First-principles data

crystal & case & method & remark & total magnetization per dopant atom [μB] & magnetic moment of the lead atom [μB] & magnetic moment on the neighbours of Pb [μB] \\
\hline
InP (F-43m) with Pb on 1.56% of the In sites (3.1×10²⁰ cm⁻³) & periodic array of neutral dopants, at the undoped r2SCAN+rVV10 lattice, no spin-orbit coupling & LAK on r2SCAN geometries & not checked against measurements & 0.98 & 0.16 & 0.47 \\